First-principles data

Task: estimate the r²SCAN ΔSCF on r²SCAN+rVV10 geometries result for an O atom (in CH2O2; bonded to C, and to Si of the surface) of reacted HCOOH (inserted into a surface Si-Si bond) on Si(100)-(2×1), with one F on each dimer atom (coverage 0.85 per nm²) (remark: not checked against measurements; other products may be lower).
Answer: ΔBE(O 1s) vs. O bonded to C in HCOOH(g) -0.69 eV, O 1s binding-energy shift excluding final-state relaxation, relative to O bound to C in gaseous HCOOH 2.11 eV and final-state contribution to the O 1s core-level shift relative to O bonded to C in gas-phase HCOOH -2.80 eV